DFT results

A tantalum-for-niobium substitution in NbMoN2 (P-6m2, no. 187) (1 of 8 replaced) was studied in PET-OMAD-S (machine-learned potential), where its substitution energy equals -0.01 eV.
ordered NiSe0.5Te0.5 (P4mm, no. 99) was studied in DFT-LDA (remark: without LO-TO splitting), where its highest zone-center phonon equals 263 cm⁻¹.
Within DFT (PBEsol), the (110) surface plane of RhPtAl2 (P4/mmm, no. 123) (4.4 Å thick) is found to have a density of states within about 0.2 eV of the Fermi level of 0.520 states/eV per atom.
Within HSEsol, Ba2SrHfTi2O9 (P3m1, no. 156) is found to have a calculated band gap of 3.61 eV.